{"compound": "MgCd2Zn2Se5", "space_group": "R3m", "system": "(11-20) surface, 8.3 Å film", "method": "optPBE-vdW", "CBM depth below vacuum [eV]": 4.29}
{"compound": "monoclinic Zr3Pt2Ni", "space_group": "P2_1/m, monoclinic", "method": "DFT-PBEsol", "formation energy from the elements [eV/atom]": -0.88}
{"compound": "Ta8W", "space_group": "I4/mmm", "system": "(100) surface, 4.9 Å film", "method": "PET-OMAD-S (machine-learned potential)", "γ_surf [J m-2]": 2.69}
{"compound": "C14 TaCo2", "system": "point defect Mn_Ta, 1/12 substitution", "method": "DFT-PBEsol", "energy of substitution [eV]": 0.70}
{"compound": "orthorhombic La2Pd4Ga3Al", "space_group": "C222, orthorhombic", "method": "SOGGA11", "density of states N(E) averaged over approximately EF ± 0.4 eV [states/eV per atom]": 0.670}
{"compound": "trigonal PdPt2NiGe2", "space_group": "P3m1, trigonal", "method": "DFT-PBEsol", "density of states N(E) averaged over approximately EF ± 0.2 eV [states/eV per atom]": 0.394, "modulus of rigidity (Hill average) [GPa]": 52.85, "Hill-averaged Young's modulus [GPa]": 143.9, "elastic tensor component C11 [GPa]": 274.7, "elastic tensor component C12 [GPa]": 176.1, "elastic tensor component C13 [GPa]": 136.0}
{"compound": "monoclinic Ba2Bi2S5", "space_group": "C2/m, monoclinic", "system": "(110)-oriented surface, slab thickness = 9.7 Å", "method": "DFT-HSE06", "calculated direct gap Eg,dir [eV]": 2.110}
{"compound": "Sc3InAl4N8", "space_group": "Pm", "system": "neutral N vacancy (site 2 of 8), 48-atom cell", "method": "r2SCAN+rVV10", "total spin moment ms of the cell [μB]": 1, "largest local spin magnetic moment μ_spin [μB]": 0.104}
{"compound": "rhombohedral CdCoC2O6", "space_group": "R-3, rhombohedral", "system": "point defect C_Cd⁰, 40-atom simulation cell", "method": "DFT-r2SCAN", "total spin moment ms of the cell [μB]": 12, "largest local spin magnetic moment μ_spin [μB]": 2.648}
{"compound": "tetragonal HfZrBi", "space_group": "I4mm, tetragonal", "system": "point defect V_Bi⁰, 27-atom simulation cell", "method": "DFT-r2SCAN", "density of states N(E) averaged over approximately EF ± 0.4 eV [states/eV per atom]": 0.803}
{"compound": "tetragonal YSi3", "space_group": "I4/mmm, tetragonal", "system": "point defect Cd_Y (site 2 of 2), 1/8 substitution", "method": "DFT-r2SCAN", "remark": "doubtful", "energy of substitution [eV]": 3.39}
{"compound": "rhombohedral Cd7Se6Te", "space_group": "R3m, rhombohedral", "system": "point defect V_Cd⁰ (site 5 of 7), 42-atom simulation cell", "method": "DFT-r2SCAN", "average outward breathing displacement of the defect's nearest neighbours [Å]": -0.149, "maximum change in position of a host atom [Å]": 0.242}